According to GGA-PBEsol, FeLuSi (Pnma) has an average volume per atom of 15 Å^3/atom.
According to GGA-PBE, IrRu5Si4 (P4/mmm) (no spin) has an average volume per atom of 13 Å^3/atom.